Formula; Space group; Case; Method; Net spin on all the Ag atoms [electrons]; Net spin on all the C atoms [electrons]
C; #227; Ag_{C}, net charge -2, electron spin 1/2, roughly Cs local symmetry; DFT-HSE06; 0.23; 0.77